Formula, Space group, System, experimental value, Functional, Result
BaSrBiInO6, F-43m, -, -, r²SCAN+rVV10, net spin moment 0.0 μ_B/atom
Ti3Se2S4, C2/m, -, -, "r²SCAN+D4, for the best-conducting or the mean polarisation", "interband onset energy (interband ε₂ = 1, best-conducting or average polarisation) 0.41 eV"
CuPt-ordered GaAs0.5P0.5, -, -, "GaAs0.5P0.5 (alloy, F-43m): thermal conductivity 0.14 W/(cm K) (polycrystal, 273 K, Te-, Se- or Si-doped, n = 2-4e18 cm-3)", r²SCAN+rVV10, "a-axis lattice thermal conductivity at 300 K (r2SCAN, phonon BTE) 44.28 W/(m K); lattice thermal cond. κ_latt ∥ b (T = 300 K, r2SCAN, Boltzmann eq.) 44.28 W/(m K); c-axis phonon thermal conductivity κph at T = 300 K (Boltzmann transport equation, r²SCAN meta-GGA) 40.50 W/(m K); r2SCAN BTE mean free path Λ50 at 50% thermal conductivity accumulation at 300 K 361.5 nm; isotopically pure average lattice thermal conductivity at 300 K (r2SCAN, BTE) 44.22 W/(m K); four-phonon contribution to the total scattering rate of heat-carrying phonons at 300 K (BTE, r2SCAN) 8.4 %"
BiNbO4, Pnna, temperature: 300, -, DFT (PBEsol), "lattice thermal conductivity along the most conductive direction at 300 K from the Boltzmann transport equation with PBEsol 2.90 W/(m K); directionally averaged isotopically pure lattice thermal conductivity κ_lat at 300 K from the Boltzmann transport equation with the PBEsol functional 2.38 W/(m K); four-phonon scattering fraction for heat-carrying phonons at 300 K (BTE, PBEsol) 12.6 %; MFP above which phonons contribute half of κL at 300 K from the Boltzmann transport equation with PBEsol 5.7 nm; a-axis lattice thermal conductivity at 300 K (BTE, PBEsol) 2.90 W/(m K); κph,b (300 K, PBEsol BTE) 2.21 W/(m K)"
Mg2Ni2Ga, C2/c, -, -, r2SCAN meta-GGA, rms Fermi velocity 5.29 10⁵ m/s; unscreened plasma frequency along a 3.19 eV; plasma frequency ωp along b 3.12 eV; plasma energy along the c direction 5.23 eV
CdGa4As4S, Cm, temperature: 300, -, Boltzmann equation in r²SCAN, "κl,avg at T = 300 K (r²SCAN) 11.7 W/(m K); lowest directional κL at 300 K (r2SCAN, phonon BTE) 10.02 W/(m K); r2SCAN Boltzmann-transport lattice thermal conductivity anisotropy (highest/lowest direction) at 300 K 1.46; ⟨Γ/ω⟩ (phonon BTE, r2SCAN, 300 K) 0.86 %; off-diagonal share of the lattice thermal conductivity at 300 K from r2SCAN Boltzmann transport 0.88 %"
PrSi2 (praseodymium disilicide), I41/amd, -, -, r2SCAN meta-GGA, shear modulus of elasticity 34.1 GPa; Young modulus 90.2 GPa
HgAs2, P-3m1, (0001)-oriented surface, -, r²SCAN+D4, E_surf 0.2 J m⁻²